{"formula": "Fe2Co2PtNi3", "sg": "Pmm2", "case": "-2.4% [100] uniaxial strain", "xc": "PBE", "net moment [μB per atom]": 1.41}
{"formula": "InGaN2", "sg": "P-4m2", "case": "+4.5% [001] uniaxial strain", "xc": "PBEsol", "mean transverse strain [%]": -1.613}
{"formula": "Cr3CN2", "sg": "Immm", "xc": "PBE", "density of states within about 0.2 eV of the Fermi level [states/eV per atom]": 0.814, "spin polarisation near the Fermi level [%]": 41.74, "largest spin moment on one atom [μB]": 1.516}
{"formula": "Na4Au2SbAs", "sg": "Amm2", "xc": "PBE", "density [g/cm³]": 5.716, "mean distance to the nearest neighbour [Å]": 2.834, "lattice constant a [Å]": 5.881, "lattice constant b [Å]": 9.163, "lattice constant c [Å]": 7.360, "mean distance from the Au site to its 4 nearest neighbours [Å]": 2.778}
{"formula": "KRbSn2I6", "sg": "P4/mmm", "xc": "PBE+D3(BJ)", "energy of formation [eV per atom]": -1.15}
{"formula": "BaNbO3", "sg": "P63/mmc", "xc": "PBEsol", "energy of formation [eV per atom]": -2.88}
{"formula": "WMoS4", "case": "sheet, +0.75% biaxial strain in its plane", "xc": "RPBE", "ionization potential [eV]": 5.55}
{"formula": "Cs2Li3CoO4", "sg": "Ibam", "xc": "PBE+U", "lattice constant a [Å]": 5.100, "lattice constant b [Å]": 10.16, "lattice constant c [Å]": 11.82}
{"formula": "PbBi2Se4", "case": "sheet, +2% uniaxial strain in its plane, at right angles to a shortest lattice vector", "xc": "HSE06@PBE", "ionization potential [eV]": 6.28}
{"formula": "Co8Si3Ge", "sg": "Pm", "case": "biaxially strained by +1.5% in the (001) plane, cell otherwise fixed", "xc": "PBE", "mean distance to the nearest neighbour [Å]": 2.340, "shortest distance from Ge to its first shell of neighbours [Å]": 2.357, "longest distance from Ge to its first shell of neighbours [Å]": 2.658}
{"formula": "HfTi2SiO8", "sg": "C2/m", "case": "under biaxial strain of +2% in the (001) plane", "xc": "mBJ", "mean electron mass [electron masses]": 1.60}
{"formula": "YIn2N3", "sg": "C2/c", "case": "under biaxial strain of -1.5% in the (001) plane", "xc": "r2SCAN", "longest distance from Y to its first shell of neighbours [Å]": 2.416, "strain normal to the (001) plane [%]": 0.804}
{"formula": "Nb2CN", "sg": "Imm2", "xc": "PBE", "longest distance from C to its first shell of neighbours [Å]": 2.271}
{"formula": "Pb2Zr2N3F3", "sg": "Pmmm", "case": "at 5 GPa", "xc": "PET-OMat-S (machine-learned potential)", "volume [Å³ per atom]": 14.8}
{"formula": "Ga5AlN6", "sg": "P31m", "case": "biaxially strained by +1.5% in the (0001) plane, cell otherwise fixed", "xc": "optB88-vdW", "calculated band gap [eV]": 1.94}
{"formula": "MgH2", "sg": "Fm-3m", "xc": "PBE", "density of states within about 0.2 eV of the Fermi level [states/eV per atom]": 0.075, "energy relative to the rutile structure [meV/atom]": 110.9}
{"formula": "double perovskite Ba2ScNbO6", "sg": "Fm-3m", "xc": "PBE", "energy of formation [eV per atom]": -3.13}
{"formula": "willemite-II Si3N4", "sg": "I-43d", "case": "uniaxial [001] strain of +2%, laterally clamped", "xc": "GFN1-xTB (tight binding)", "energy relative to the unstrained cell [meV/atom]": 4.017, "uniaxial stress, positive in tension [GPa]": 6.120}
{"formula": "Cu2InAlO4", "sg": "R-3m", "xc": "MACE-MPA-0 (machine-learned potential)", "bulk modulus [GPa]": 130}
{"formula": "TiGeO4", "sg": "Cmmm", "case": "under biaxial strain of +0.5% in the (010) plane", "xc": "rigid-ion Morse (force field)", "volume [Å³ per atom]": 10.0}
{"formula": "LiCrO2", "sg": "C2/m", "xc": "HSE06", "calculated band gap [eV]": 4.68}
{"formula": "TaNiGa2", "sg": "I4/mmm", "xc": "SCAN", "volume [Å³ per atom]": 14.3}
{"formula": "Y2O2Te", "sg": "I4/mmm", "xc": "PBE", "static permittivity": 26.8}
{"formula": "BiCrO3", "sg": "R32", "case": "-3% [0001] uniaxial strain", "xc": "PET-OMat-S (machine-learned potential)", "lowest optical phonon at the zone centre (negative if imaginary) [cm⁻¹]": 101.1}